First-principles data

LDA (VASP, on a learned potential's structure) gives a Σ5(310) Cu grain boundary with C at interstitial sites 1 and 3 a segregation energy per defect of -0.538 eV and a boundary energy of 0.179 J/m².